| Compound | Symmetry | Method | Result |
|---|---|---|---|
| monoclinic In₃AlGaN₅ | Cm | PBEsol | density 6.295 g/cm³; mean distance to the nearest neighbour 1.991 Å; lattice constant a 17.49 Å; lattice constant b 3.350 Å; lattice constant c 4.785 Å; β of the conventional cell 105.8 ° |
| Ag3PS3 | R3c | r2SCAN | density 5.057 g/cm³; mean distance to the nearest neighbour 2.267 Å; lattice constant a 10.45 Å; lattice constant c 9.395 Å; mean distance from the P site to its 3 nearest neighbours 2.143 Å |